Simulation summary

compound  space group  system  method  remark  surface energy σ [J m⁻²]
double perovskite WMgCa2O6  -  (001) surface  r²SCAN  -  1.37
monoclinic ordered In0.5Ga1.5O3  No. 8  (40-1) surface  r²SCAN  may be polar  1.03
monoclinic NbZn15O16  No. 8  (001) surface  r²SCAN  -  0.81
hexagonal CuSrSb  No. 194  (10-10) surface  r²SCAN  -  0.73
orthorhombic YLaO3  -  (110) surface  r2SCAN+rVV10  -  1.52
rhombohedral In4Sr3O9  No. 155  (01-12) surface  r²SCAN  -  0.92
monoclinic Mg3NaKO4  No. 8  (010) surface  r²SCAN  -  1.13
orthorhombic Pt5Mg3  No. 65  (001) surface  r2SCAN+rVV10  -  1.98